Calculated properties

At the DFT-r2SCAN level, Ba₃RhO₅ (P4/mmm) shows an average volume per atom of 17 Å³/atom.

According to DFT-r2SCAN, (H₃O)Cs₂HSeO₄(SeO₄)·H₂O (P1) has an average volume per atom of 19 Å³/atom.

According to DFT-r2SCAN, CsNaNiP₂ (Cmcm) has an average volume per atom of 24 Å³/atom.

According to DFT-HSE06, Tl₃(SeO₄)F (P4̄3m) has an average volume per atom of 21 Å³/atom.

According to DFT-PBE, AlVO3 (R32) has an average volume per atom of 9 Å³/atom.

According to DFT-r2SCAN, TaMnCo₂B₆ (Amm2) has an average volume per atom of 8 Å³/atom.

At the DFT-r2SCAN level, ZrIn3 (Pm-3m) shows an average volume per atom of 22 Å³/atom.

At the DFT-r2SCAN level, LuMnNi3Cu (R3m) shows an average volume per atom of 13 Å³/atom.